With HSE06 on r²SCAN geometries, we obtain for a Ga atom (bonded to 4 O; 3.72 Å from the defect) at an O vacancy (charge 0; the missing O was bonded to 4 Zn; nearest metals Zn at 1.4 Å, Zn at 1.4 Å, Zn at 1.7 Å, Zn at 3.1 Å and Zn at 3.4 Å) in amorphous Ga-Zn oxide (Ga:Zn = 1:2) (remark: such values missed their lab check; a learned potential made the glass) a ⁷¹Ga QCC (C_Q) of 19.9 MHz.
Calculations on a Ga atom (bonded to 5 O; 3.95 Å from the defect) at an O vacancy (charge 0; the missing O was bonded to 2 Ga and 1 Zn; nearest metals Ga at 1.5 Å, Ga at 1.6 Å, Zn at 1.6 Å, Zn at 3.7 Å and Ga at 3.8 Å) in Ga-Zn-O in the amorphous phase (Ga:Zn at. ratio 2:1) with DFT (r2SCAN) (remark: such values missed their lab check; a learned potential made the glass) yield a ⁷¹Ga QCC (C_Q) of -19.8 MHz and an asymmetry ηQ of the quadrupole coupling tensor of 0.72.
With r²SCAN with semicore states, we obtain for a Ga atom (bonded to 5 O at 1.82 to 2.26 Å) in amorphous In-Ga oxide (In:Ga = 1:5) (defect-free, quenched sample 7) (remark: such values missed their lab check; a learned potential made the glass) a ⁷¹Ga QCC (C_Q) of 30.8 MHz.
Calculations on a Ga atom (neighbours O at 1.84, 1.89 and 1.92 Å; H at 1.52 Å; nearest metal Zn at 2.87 Å; 1.52 Å from the defect) at an O vacancy holding two H (charge 0; as two H on metals; the missing O was bonded to 3 Ga; nearest metals Ga at 1.9 Å, Ga at 2.1 Å, Ga at 2.6 Å, Ga at 3.0 Å and Ga at 3.4 Å) in amorphous Ga-Zn oxide (Ga:Zn = 5:1) with LAK on r²SCAN geometries (remark: such values missed their lab check; a learned potential made the glass) yield a ⁷¹Ga QCC (C_Q) of -28.7 MHz and an asymmetry ηQ of the quadrupole coupling tensor of 0.52.
Calculations on a Ga atom (bonded to 5 O; 3.67 Å from the defect) at interstitial H (charge -1; as H on metal; nearest metals In at 1.8 Å, In at 2.3 Å, In at 2.7 Å, In at 3.0 Å and Ga at 3.2 Å) in In-Ga-Zn oxide (amorphous, 3:1:1 metal atomic ratio) with LAK on r²SCAN geometries (remark: such values missed their lab check; a learned potential made the glass; usually not the lowest form at this charge) yield a ⁷¹Ga QCC (C_Q) of 6.7 MHz.
With HSE06 on r²SCAN geometries, we obtain for a Ga atom (bonded to 5 O; 3.88 Å from the defect) at an O vacancy (charge +2; the missing O was bonded to 3 Ga; nearest metals Ga at 1.8 Å, Ga at 2.1 Å, Ga at 2.4 Å, Ga at 2.8 Å and Ga at 3.3 Å) in amorphous Ga₂O₃ (a-Ga₂O₃) (remark: such values missed their lab check; a learned potential made the glass; the structure isn't a minimum in HSE06; includes a lasting rearrangement of the glass) a ⁷¹Ga QCC (C_Q) of 14.1 MHz.
Calculations on a Ga atom (bonded to 6 O; 3.46 Å from the defect) at interstitial H (charge -1; as a hydroxyl; nearest metals Ga at 2.4 Å, Ga at 2.5 Å, Ga at 2.6 Å, Ga at 3.0 Å and In at 3.1 Å) in In-Ga-Zn oxide (amorphous, 1:4:1 metal atomic ratio) with DFT (r2SCAN) (remark: such values missed their lab check; a learned potential made the glass; metals trap two of the electrons, and in HSE06 such forms are almost never as stable as charge +1) yield a ⁷¹Ga QCC (C_Q) of -24.0 MHz and an asymmetry ηQ of the quadrupole coupling tensor of 0.35.
Calculations on a Ga atom (bonded to 5 O; 3.69 Å from the defect) at interstitial H (charge +1; as a hydroxyl; nearest metals Ga at 2.5 Å, Ga at 2.7 Å, Ga at 2.7 Å, In at 2.7 Å and Ga at 3.3 Å) in In-Ga-O in the amorphous phase (In:Ga at. ratio 1:2) with LAK on r²SCAN geometries (remark: such values missed their lab check; a learned potential made the glass) yield a ⁷¹Ga QCC (C_Q) of -23.2 MHz.
Calculations on a Ga atom (bonded to 4 O; 3.11 Å from the defect) at interstitial H (charge -1; as a hydroxyl; nearest metals Zn at 2.3 Å, Zn at 2.4 Å, Ga at 2.6 Å, Zn at 2.8 Å and Ga at 3.1 Å) in In-Ga-Zn oxide (amorphous, 1:2:1 metal atomic ratio) with DFT (r2SCAN) (remark: such values missed their lab check; a learned potential made the glass; metals trap two of the electrons, and in HSE06 such forms are almost never as stable as charge +1; the sign means little, as η is near 1) yield a ⁷¹Ga QCC (C_Q) of 11.3 MHz and an asymmetry ηQ of the quadrupole coupling tensor of 0.92.
With LAK on r²SCAN geometries, we obtain for a Ga atom (bonded to 4 O; 3.11 Å from the defect) at interstitial H (charge -1; as H on metal; nearest metals In at 1.8 Å, In at 2.2 Å, Zn at 2.4 Å, Ga at 3.1 Å and Ga at 3.3 Å) in amorphous InGaZnO₄ (a-InGaZnO₄) (remark: such values missed their lab check; a learned potential made the glass; usually not the lowest form at this charge; includes a lasting rearrangement of the glass) a ⁷¹Ga QCC (C_Q) of -18.0 MHz.
Calculations on a Ga atom (with a share of the trapped electrons; neighbours O at 1.92, 1.93 and 1.94 Å; nearest metal Zn at 2.41 Å; 3.89 Å from the defect) at an O vacancy holding one H (charge -1; as H on metal; the missing O was bonded to 1 Ga and 3 Zn; nearest metals Ga at 1.8 Å, Zn at 2.0 Å, Zn at 2.0 Å, Zn at 2.6 Å and In at 3.3 Å) in In-Ga-Zn oxide (amorphous, 1:3:6 metal atomic ratio) with HSE06 on r²SCAN geometries (remark: such values missed their lab check; a learned potential made the glass; it may ionize in a larger cell; metals trap two of the electrons, and in HSE06 such forms are almost never as stable as charge +1; the sign means little, as η is near 1) yield a ⁷¹Ga QCC (C_Q) of -20.6 MHz and an asymmetry ηQ of the quadrupole coupling tensor of 0.82.
With LAK on r²SCAN geometries, we obtain for a Ga atom (bonded to 5 O at 1.81 to 2.02 Å) in In-Ga-Zn oxide (amorphous, 2:3:1 metal atomic ratio) (sample 3, generated by quenching, no defect introduced) (remark: such values missed their lab check; a learned potential made the glass) a ⁷¹Ga QCC (C_Q) of -12.3 MHz.
With LAK on r²SCAN geometries, we obtain for a Ga atom (bonded to 4 O; 3.41 Å from the defect) at interstitial H (charge -1; as H on metal; nearest metals Ga at 1.6 Å, Ga at 2.5 Å, Zn at 2.7 Å, Ga at 2.8 Å and Zn at 3.0 Å) in Ga-Zn-O in the amorphous phase (Ga:Zn at. ratio 1:1) (remark: such values missed their lab check; a learned potential made the glass; usually not the lowest form at this charge; includes a lasting rearrangement of the glass) a ⁷¹Ga QCC (C_Q) of 20.3 MHz.
Calculations on a Ga atom (bonded to 4 O; 3.85 Å from the defect) at an O vacancy holding one H (charge +1; as H on metal; the missing O was bonded to 3 In and 1 Ga; nearest metals Ga at 1.9 Å, In at 2.3 Å, In at 2.6 Å, In at 2.7 Å and Ga at 3.6 Å) in In-Ga-O in the amorphous phase (In:Ga at. ratio 1:1) with HSE06 on r²SCAN geometries (remark: such values missed their lab check; a learned potential made the glass) yield a ⁷¹Ga QCC (C_Q) of 11.8 MHz.
With DFT (r2SCAN), we obtain for a Ga atom (bonded to 4 O; 3.25 Å from the defect) at interstitial H (charge -1; as H on metal; nearest metals Zn at 1.6 Å, Zn at 1.7 Å, Zn at 2.8 Å, Zn at 3.1 Å and Zn at 3.2 Å) in Ga-Zn-O in the amorphous phase (Ga:Zn at. ratio 1:5) (remark: such values missed their lab check; a learned potential made the glass; usually not the lowest form at this charge; includes a lasting rearrangement of the glass) a ⁷¹Ga QCC (C_Q) of -13.6 MHz and an asymmetry ηQ of the quadrupole coupling tensor of 0.48.
Calculations on a Ga atom (with a share of the trapped electrons; neighbours O at 1.83, 1.94 and 1.98 Å; nearest metal In at 2.70 Å; 3.02 Å from the defect) at an O vacancy holding one H (charge -1; as H on metal; the missing O was bonded to 2 In, 1 Ga and 1 Zn; nearest metals In at 2.0 Å, In at 2.2 Å, Zn at 2.5 Å, Ga at 3.0 Å and Zn at 3.1 Å) in amorphous In-Ga-Zn oxide (In:Ga:Zn = 2:1:3) with LAK on r²SCAN geometries (remark: such values missed their lab check; a learned potential made the glass; metals trap two of the electrons, and in HSE06 such forms are almost never as stable as charge +1) yield a ⁷¹Ga QCC (C_Q) of 26.6 MHz and an asymmetry ηQ of the quadrupole coupling tensor of 0.76.